Calculated properties

[ωB97M-V//r2SCAN+rVV10] amorphous SiO2 surface with an OH density of 4.1 nm⁻², tricarbonyl(cycloheptatriene)molybdenum adsorbed on a full inhibitor layer of (dimethylamino)trimethylsilane (bound by SiMe3(NMe2) + H* → SiC3H9* + C2H7N; 2.8 per nm²), slab cell with a surface area of 1.45 nm² (remark: not checked against measurements; one patch of a glass that a learned potential made; the slab has a lower form): molecular adsorption energy (negative if bound) = -0.69 eV